Crystal; Space group; Case; Functional; Remark; ΔE_f [eV]
NbMoN2; P-6m2; neutral N vacancy, 36-atom cell, from the pure elements; r²SCAN+SOC; doubtful: it includes the strain energy of another functional's geometry; 1.88
Mn2Zn5Ga; Pbam; neutral Mn vacancy, 32-atom cell, from the pure elements; PBEsol; -; 0.75
tetragonal InY₄Se₃; I4/mmm, no. 139; neutral In vacancy (VIn), 32-atom supercell, referenced to the pure elements; LDA; doubtful: it includes the strain energy of another functional's geometry; 2.36
In2Al3As5; Cm; neutral Al-on-As antisite (site 3 of 5), 30-atom cell, from the pure elements; r2SCAN; -; 3.72
monoclinic Al₃Ni₃PtCo; Pm, no. 6; neutral C interstitial (Cᵢ), 24-atom supercell, referenced to the pure elements; PBEsol; -; 1.60
rhombohedral TiNb₂Ta₂C₅; R3m, no. 160; neutral Ta on the Nb site (TaNb) (site 1 of 2), 40-atom supercell, referenced to the pure elements; SevenNet-l3i5 (machine-learned potential); -; -0.24
monoclinic LaKGeS₄; P2₁, no. 4; neutral interstitial S (Sᵢ), 28-atom supercell, referenced to the pure elements; PBEsol; -; 0.59
Si3CGe2; Cm; neutral Si vacancy (site 3 of 3), 36-atom cell, from the pure elements; PBEsol; -; 2.90
orthorhombic ZnO; Pbca, no. 61; neutral Zn vacancy (VZn), supercell of 32 atoms, under zinc-rich conditions; rVV10; doubtful: it includes the strain energy of another functional's geometry; 5.31
YWN3; Cmcm; neutral N vacancy (4-fold site), 30-atom cell, from the pure elements; PBEsol; -; 3.10
rhombohedral ordered Ge₀.₁₂₅Si₀.₈₇₅; R3m, no. 160; neutral Ge vacancy (VGe) (site 1 of 2), supercell of 48 atoms, under germanium-rich conditions; r²SCAN+SOC; doubtful: it includes the strain energy of another functional's geometry; 3.70
orthorhombic Ni₁₀ScLa; Pmmm, no. 47; neutral Ni vacancy (VNi) (site 5 of 5), 24-atom supercell, referenced to the pure elements; r²SCAN+rVV10; doubtful: it includes the strain energy of another functional's geometry; 1.81